{"formula": "Os(0001) on Sr-ended SrHfO3(010) (orthorhombic perovskite structure)", "xc": "r2SCAN+rVV10", "spacing [Å]": 2.39}
{"formula": "Ni (111) deposited on MoO2 (010) (tugarinovite structure)", "xc": "r2SCAN+rVV10", "spacing [Å]": 1.40}